## HfZr2Co3Zn3In3 (Imm2), biaxial ε_∥ = +1%, (001) plane
GGA-PBEsol results
remark: without LO-TO splitting
highest phonon wavenumber at q = 0 (without LO–TO splitting): 232 cm^-1

## TaNiGa (F-43m), biaxial ε_∥ = -1%, (001) plane
GGA-PBEsol results
remark: without LO-TO splitting
highest phonon wavenumber at q = 0 (without LO–TO splitting): 282 cm^-1

## TiNbO4 (I-4m2), -1% uniaxial strain along [001]
r²SCAN results
remark: without LO-TO splitting
highest phonon wavenumber at q = 0 (without LO–TO splitting): 618 cm^-1

## InGa3P2Sb2 (P3m1), biaxial ε_∥ = +3%, (0001) plane
PET-OMat-S (machine-learned potential) results
remark: without LO-TO splitting
highest phonon wavenumber at q = 0 (without LO–TO splitting): 320 cm^-1

## CaPtAu2 (P4/mmm)
r²SCAN results
remark: without LO-TO splitting
highest phonon wavenumber at q = 0 (without LO–TO splitting): 242 cm^-1

## Cs2HgPbSe4 (I-4)
SOGGA11 results
remark: without LO-TO splitting
highest phonon wavenumber at q = 0 (without LO–TO splitting): 170 cm^-1

## 1T-MnSe2 (P-3m1), biaxial ε_∥ = +0.75%, (0001) plane
rVV10 results
remark: without LO-TO splitting
highest phonon wavenumber at q = 0 (without LO–TO splitting): 267 cm^-1

## Ni4N (Pm-3m), +2.4% biaxial strain in (001), no Poisson relaxation
r²SCAN results
remark: without LO-TO splitting
highest phonon wavenumber at q = 0 (without LO–TO splitting): 613 cm^-1

## CdAl2O4 (P-42m)
PET-OMAD-S (machine-learned potential) results
remark: without LO-TO splitting
highest phonon wavenumber at q = 0 (without LO–TO splitting): 720 cm^-1

## SrCaI4 (P2/m), biaxial ε_∥ = +2%, (100) plane
r²SCAN+D3(BJ) results
remark: without LO-TO splitting
highest phonon wavenumber at q = 0 (without LO–TO splitting): 186 cm^-1

## CaZn3O4 (P-43m)
r²SCAN results
remark: without LO-TO splitting
highest phonon wavenumber at q = 0 (without LO–TO splitting): 522 cm^-1

## Zr2MnVPt4 (Cmmm)
PET-OMat-S (machine-learned potential) results
remark: without LO-TO splitting
highest phonon wavenumber at q = 0 (without LO–TO splitting): 236 cm^-1

## Nb2GaC MAX phase (P6_3/mmc), +2.4% biaxial strain in (11-20), no Poisson relaxation
GGA-PBEsol results
remark: without LO-TO splitting
highest phonon wavenumber at q = 0 (without LO–TO splitting): 641 cm^-1

## HfTi2N2 (Immm)
HSE06 results
remark: without LO-TO splitting
highest phonon wavenumber at q = 0 (without LO–TO splitting): 627 cm^-1

## TlYTe2 (R3m)
GGA-PBEsol results
remark: without LO-TO splitting
highest phonon wavenumber at q = 0 (without LO–TO splitting): 175 cm^-1

## MgZnPbSnS4 (P2/m), +2.4% uniaxial deformation along [010]
r²SCAN results
remark: without LO-TO splitting
highest phonon wavenumber at q = 0 (without LO–TO splitting): 266 cm^-1